Computed values

## pristine (110) facet of W, ordered monolayer of the alkyne C14H26 (R-C≡CH → RCC* + ½ H2, R = dodecyl), molecules packed at 3.54 per nm², 1 to a cell
rev-vdW-DF2 results
remark: this kind of calculation missed its lab check; such changes were mostly too negative
work function shift relative to the uncoated surface: -1.04 eV

## bare (001) surface of the monoclinic polymorph of HfO₂, ordered monolayer of the thiol C11H24S (R-SH → RS* + H*, R = undecyl, H* on a surface anion), molecules packed at 2.53 per nm², 2 to a cell
BEEF-vdW on rev-vdW-DF2 geometries results
remark: this kind of calculation missed its lab check; such changes were mostly too negative; includes a rearrangement of the surface
work function shift ΔΦ on coating (vacuum-level step, excluding band bending): -0.44 eV

## pristine (111) facet of Cu, ordered monolayer of the carboxylic acid C7H5F9O2 (R-COOH → RCOO* + ½ H2, R = 1H,1H,2H,2H-perfluorohexyl), molecules packed at 3.04 per nm², 1 to a cell
BEEF-vdW on rev-vdW-DF2 geometries results
remark: this kind of calculation missed its lab check; such changes were mostly too negative
work function shift relative to the uncoated surface: 0.19 eV

## pristine (0001) facet of Co, ordered monolayer of the amine C12H27N (R-NH2 → RNH2*, R = dodecyl), molecules packed at 5.44 per nm², 2 to a cell
rev-vdW-DF2 results
remark: this kind of calculation missed its lab check; such changes were mostly too negative
work function shift relative to the uncoated surface: -3.24 eV

## Al₂O₃(0001) (α phase, clean surface), ordered monolayer of the phosphonic acid C6H6F9O3P (R-PO(OH)2 → RPO3H* + H*, R = 1H,1H,2H,2H-perfluorohexyl, H* on a surface anion), molecules packed at 3.41 per nm², 2 to a cell
BEEF-vdW on rev-vdW-DF2 geometries results
remark: this kind of calculation missed its lab check; such changes were mostly too negative; protons moved, so the layer isn't quite the equation's product; includes a rearrangement of the surface
work function shift ΔΦ on coating (vacuum-level step, excluding band bending): 2.16 eV

## bare (001) surface of the monoclinic polymorph of WO₃, ordered monolayer of the amine C4H11N (R-NH2 → RNH2*, R = butyl), molecules packed at 1.84 per nm², 1 to a cell
BEEF-vdW on rev-vdW-DF2 geometries results
remark: this kind of calculation missed its lab check; such changes were mostly too negative
work function shift ΔΦ on coating (vacuum-level step, excluding band bending): -1.31 eV

## (2×1)-reconstructed Ge(100) surface with each dimer atom capped by a single H, ordered monolayer of the alkyne C12H5F17 (Ge-H* + R-C≡CH → Ge-CH=CHR*, R = 1H,1H,2H,2H-perfluorodecyl), molecules packed at 3.13 per nm², 2 to a cell
rev-vdW-DF2 results
remark: this kind of calculation missed its lab check; such changes were mostly too negative
work function shift ΔΦ on coating (vacuum-level step, excluding band bending): 0.85 eV

## pristine (111) facet of Ag, ordered monolayer of the thiol C8H18S (R-SH → RS* + ½ H2, R = octyl), molecules packed at 3.97 per nm², 2 to a cell
r2SCAN+rVV10 on rev-vdW-DF2 geometries results
remark: this kind of calculation missed its lab check; without the metal adatoms that real thiolates bind; such changes were mostly too negative
work function shift relative to the uncoated surface: -0.71 eV

## pristine (110) facet of Mo, ordered monolayer of the amine C10H6F17N (R-NH2 → RNH2*, R = 1H,1H,2H,2H-perfluorodecyl), molecules packed at 2.86 per nm², 1 to a cell
optB88-vdW on rev-vdW-DF2 geometries results
remark: this kind of calculation missed its lab check; such changes were mostly too negative; noisy by about 0.05 eV
work function shift relative to the uncoated surface: -1.17 eV

## bare AlN(101̄0) surface, ordered monolayer of the thiol C18H38S (R-SH → RS* + H*, R = octadecyl, H* on a surface anion), molecules packed at 4.32 per nm², 2 to a cell
optB88-vdW on rev-vdW-DF2 geometries results
remark: this kind of calculation missed its lab check; such changes were mostly too negative
work function shift ΔΦ on coating (vacuum-level step, excluding band bending): -0.48 eV

## bare Cu₂O(111) surface, ordered monolayer of the thiol C11H25NS (R-SH → RS* + H*, R = 11-aminoundecyl, H* on a surface anion), molecules packed at 4.84 per nm², 3 to a cell
rev-vdW-DF2 results
remark: this kind of calculation missed its lab check; such changes were mostly too negative; a non-stoichiometric surface may be more stable; the molecules pull a cation off the surface, and may etch it
work function shift ΔΦ on coating (vacuum-level step, excluding band bending): -1.59 eV

## bare TiN(100), ordered monolayer of the amine C8H19N (R-NH2 → RNH2*, R = octyl), 3.74 molecules per nm², 1 per cell
rev-vdW-DF2 results
remark: this kind of calculation missed its lab check; such changes were mostly too negative
work function shift relative to the uncoated surface: -1.58 eV

## silanol-terminated (101) alpha-cristobalite SiO₂ with 4.9 Q³ Si-OH sites per nm², ordered monolayer of the silanetriol C12H12O3Si (O-H* + R-Si(OH)3 → O-Si(OH)2R* + H2O, R = biphenyl-4-yl), molecules packed at 4.9 per nm², 2 to a cell
rev-vdW-DF2 results
remark: this kind of calculation missed its lab check; such changes were mostly too negative; the silanes aren't cross-linked; includes a rearrangement of the surface
work function shift ΔΦ on coating (vacuum-level step, excluding band bending): -0.70 eV

## pristine (111) facet of Au, ordered monolayer of the thiol C12H26S (R-SH → RS* + ½ H2, R = dodecyl), molecules packed at 5.49 per nm², 2 to a cell
r2SCAN+rVV10 on rev-vdW-DF2 geometries results
remark: this kind of calculation missed its lab check; without the metal adatoms that real thiolates bind; such changes were mostly too negative; without the herringbone reconstruction
work function shift relative to the uncoated surface: -1.00 eV

## bare Ta(110), ordered monolayer of the phosphonic acid C12H27O3P (R-PO(OH)2 → RPO3H* + ½ H2, R = dodecyl), 5.21 molecules per nm², 2 per cell
BEEF-vdW on rev-vdW-DF2 geometries results
remark: this kind of calculation missed its lab check; such changes were mostly too negative
work function shift relative to the uncoated surface: -2.66 eV

## bare rutile SnO2(110), ordered monolayer of the thiol C4H10S (R-SH → RS* + H*, R = butyl, H* on a surface anion), molecules packed at 3.11 per nm², 2 to a cell
r2SCAN+rVV10 on rev-vdW-DF2 geometries results
remark: this kind of calculation missed its lab check; sensitive to the slab's thickness; such changes were mostly too negative
work function shift ΔΦ on coating (vacuum-level step, excluding band bending): -1.37 eV